Simulation summary

Crystal  Space group  Case  expt.  Method  Remark  Result
Al4Pt3Ru  P4/mmm  -  -  r2SCAN  -  cell parameter a 4.110 Å; unit-cell parameter c 6.639 Å; D_calc 11.76 g/cm^3; average distance from each atom to its closest neighbor 2.624 Å
Mo2VRuN2  Amm2  -  -  HISS  -  density of states within about 0.2 eV of the Fermi energy 0.426 states/eV per atom
Ti3RuRh2  P4/mmm  -  -  PET-OMat-S (machine-learned potential)  -  ΔHf -0.73 eV atom⁻¹
ZnAs2  Pna21  -  ZnAs2 (P21/c): band gap 0.92 eV  revPBE0  -  calculated energy gap 2.44 eV
RuAsSe  P21/c  on the lattice of FeAsSe  -  HSE06  -  average distance from each atom to its closest neighbor 2.352 Å; mean distance d_avg of the 6 nearest atoms from the Ru site 2.367 Å
WMoB4  R-3m  ordered R-3m structure with 0% unlike-atom pairs  -  LAK  doubtful: it includes the strain energy of another functional's geometry  E − E(R-3m order, 14% unlike pairs) 1.432 meV atom⁻¹
TiMnS8  P422  -  -  MACE-MPA-0 (machine-learned potential)  -  V/N 18.6 Å³ per atom
PdNiPtSi2  Pmc21  +2.4% biaxial strain in the (100) plane  -  rMS-RPBEl  -  density of states within about 0.2 eV of the Fermi energy 0.204 states/eV per atom
Cs4Ag2PBi  Amm2  -  -  HSE06  -  calculated energy gap 1.50 eV
Sn3NiCu2  Cmmm  -  -  PET-OMat-S (machine-learned potential)  -  bulk modulus K 91 GPa
URb2Br6  Fm-3m  +1.5% (001) biaxial strain  -  PBEsol  -  highest spin magnetic moment among all atomic sites 1.922 Bohr magnetons; E_strain 0.679 meV atom⁻¹; mean biaxial stress (tension positive) 0.212 GPa
4H-GeC  P63mc  -4.5% uniaxial strain along [0001], other dimensions held  -  r2SCAN+D3(BJ)-ATM  -  average electron effective mass 0.33 m0